formula; system; method; remark; number of broken back bonds in the cell
aminated monoclinic HfO2(001), with 3.8 bridging NH2 and 3.8 bridging OH per nm², after replacing 2.8 NH2 per nm² by Br; lateral cell area of 1.05 nm²; r²SCAN+rVV10; the starting surface has a lower form; 0.0
AlN(0001) with 75% of the surface Al atoms terminated by NH2 and 25% by NH3, after replacement of 9.0 NH2/nm² with Cl; lateral cell area of 1.00 nm²; r²SCAN+rVV10; the polar slab has an unscreened field; 0.0
initially bare Pt(111), after adsorbing 3.7 Cl per nm²; 0.80 nm² cell; r²SCAN+rVV10; r2SCAN+rVV10's magnetism here may be an artefact; 0.0
TiO2(110) (rutile, initially clean) + 1.7 HBr(ads) per nm²; lateral cell area of 1.15 nm²; r²SCAN+rVV10; sensitive to the slab's thickness; 0.0
amorphous InGaZnO4 with 0.9 oxygen atoms per nm² of its clean surface exchanged for chlorine at 2 Cl per O; lateral cell area of 1.16 nm²; r²SCAN+rVV10; one patch of a glass that a learned potential made; 0.0
a rearranged form of fluorinated monoclinic ZrO2(-111), with F, after adsorbing 6.0 HF per nm²; 1.33 nm² cell; r²SCAN+rVV10; a rebuilt layer, which a real surface needn't reach; 31
Ir(111), with a quarter layer of O in fcc hollows (2×2), after adsorbing 15.7 Cl per nm²; lateral cell area of 1.02 nm²; r²SCAN+rVV10; a rebuilt layer, which a real surface needn't reach; 29
Br/NiSi(010) (coverage 10.6 atoms nm⁻², clean starting surface, Pnma cell with b shortest); lateral cell area of 1.13 nm²; r²SCAN+rVV10; "a rebuilt layer, which a real surface needn't reach; the starting surface has a lower form"; 13